Computed values

We ran GGA-PBEsol on Li3V3NbO8 (C2/m) (-1.5% biaxial strain in the (001) plane) and found that its cell parameter a is 9.779 Å, its b lattice parameter is 5.654 Å, its c-axis length is 5.989 Å, its theoretical density is 4.708 g/cm³, its avg. NN distance r_NN is 2.026 Å and its minimum first-shell coordination distance d_min of O is 2.004 Å. We ran r2SCAN+rVV10 on SnSi5 (C2/m) (ε_biax = +3% in the (100) plane) and found that its computed energy band gap is 0.36 eV. We ran LDA (VWN) on AuZn (Fd-3m) and found that its DOS within ~0.2 eV of E_F is 0.247 states/eV per atom and its mean magnitude of the group velocity on the Fermi surface is 14.14 10⁵ m/s. When Ba2ZrSnO6 (P4/mmm) (ε_biax = -2.4% in the (001) plane) is calculated with GGA-PBEsol, the cell parameter a is 4.066 Å, the c-axis length is 8.379 Å, the theoretical density is 6.961 g/cm³, the avg. NN distance r_NN is 2.210 Å, the minimum first-shell coordination distance d_min of Sn is 2.033 Å and the distance from Sn to its farthest first-shell neighbor is 2.077 Å.